Calculated properties

Lu15MgTi7VO40 (P1) by r2SCANh -> mean atomic volume 14 Å^3/atom